formula	system	theory	remark	result
Si0.5Ge0.5(100)-(2×1), with one Cl on each dimer atom	etch step (*Ge)(*Si)SiCl2 + HCl(g) → (*Si)SiCl3 + *GeH (HCl breaking the Si-Ge back bond; once the site has reacted with 1 Cl2), 1.22 nm² cell	HSE06-D3(BJ)//r²SCAN+rVV10 with a ωB97M-V cluster correction	r2SCAN+rVV10 missed its lab check on barriers; a lower path may exist; includes the strain of a crowded layer; one random arrangement of the alloy	forward activation barrier starting from the adsorbed reactant 2.14 eV; ETS relative to the separated reactants 1.96 eV; overall energy barrier (largest energy rise from any state to any later state) 2.14 eV
the gas-phase reaction Si3H8 + HF → SiH2(SiH3)F + SiH4	-	ωB97M-V//PBE0-D3(BJ)	not checked against measurements; the barrier from the reactants' complex may be much higher	single-step enthalpy barrier at 298 K from separated reactants 143.1 kJ/mol; ΔG^‡ at 298 K, 1 bar for one step, referenced to isolated reactants 184 kJ/mol; ΔG^‡ at 500 K, 1 bar for one step, referenced to isolated reactants 212 kJ/mol; ΔG^‡ at 700 K, 1 bar for one step, referenced to isolated reactants 240 kJ/mol
β-Si3N4	Sb_Si, -1 charge state, Sb relaxes to an interstitial-like position next to the vacated site	HSE06 (partly with r²SCAN force constants) + T-matrix	not checked against measurements; the defect's scattering is probably a little low; a weak resonance can come from the cell's size; this method makes the pure crystal's conductivity far too high	resonance frequency for phonon scattering 3.3 THz
amorphous 5:1:3 indium-gallium-zinc oxide	In atom (bonded to 5 O; 3.99 Å from the defect) at an O vacancy (charge 0; the missing O was bonded to 2 In, 1 Ga and 1 Zn; nearest metals In at 1.6 Å, In at 2.0 Å, Zn at 2.5 Å, Ga at 2.8 Å and Zn at 3.6 Å)	r2SCAN	such values missed their lab check, which had only other elements; a learned potential made the glass	¹¹⁵In C_Q -141 MHz; electric field gradient asymmetry parameter 0.57